At the PBEsol level, LaPd4Zn (#216) shows a ΔHf of -0.59 eV atom⁻¹.